Simulation summary

crystal & space group & case & functional & work function φ [eV] & lab value \\
\hline
Sc2Au3 & I4/mmm & (110) surface & r2SCAN meta-GGA & 4.02 & - \\
(221)-oriented CsCl-type MgAu surface & - & - & r2SCAN meta-GGA & 3.91 & - \\
(100)-oriented Ra$_{2}$Pt$_{2}$SiP surface & P2$_{1}$ & - & r2SCAN meta-GGA & 1.66 & - \\
(111)-oriented cubic rhenium(VI) oxide surface & - & - & r2SCAN meta-GGA & 6.06 & ReO3 (Pm-3m): work function = 6.75 eV (film, polycrystalline) \\
(112)-oriented CeNi$_{2}$Si$_{2}$ surface & I4/mmm & - & r2SCAN meta-GGA & 4.00 & - \\
(001)-oriented BaRh$_{4}$Al$_{2}$As$_{2}$ surface & I4/mmm & - & r2SCAN meta-GGA & 1.49 & - \\
(111)-oriented BaSn$_{3}$ surface & Pm$\bar{3}$m & - & DFT (PBE) & 3.01 & - \\
(211)-oriented A15 Mo$_{3}$Al surface & - & - & r2SCAN meta-GGA & 4.26 & - \\
(10$\bar{1}$1)-oriented hcp osmium surface & - & - & r2SCAN meta-GGA & 5.29 & Os (P63/mmc): work function = 5.93 eV (Richardson value, thermionic emission) \\
(010)-oriented BaYSnS surface & Cmcm & - & r2SCAN meta-GGA & 1.30 & - \\
lutetium monosilicide (LuSi) & Cmcm & (010) slab & DFT (PBE) & 2.59 & - \\
BaTh4Pt5(010) & Cmcm, No. 63 & - & r²SCAN+rVV10 & 2.35 & - \\
(10$\bar{1}$0)-oriented Sm$_{3}$Ni$_{2}$RuAl$_{3}$ surface & P$\bar{6}$2m & no spin & r2SCAN meta-GGA & 2.83 & - \\
(001)-oriented LaMgSi surface & Pnma & - & r2SCAN meta-GGA & 2.36 & - \\
(110)-oriented Hf$_{2}$ReCu surface & Fm$\bar{3}$m & - & r²SCAN+rVV10 & 4.32 & - \\
(111)-oriented La$_{3}$Lu surface & Pm$\bar{3}$m & - & DFT (PBE) & 3.16 & - \\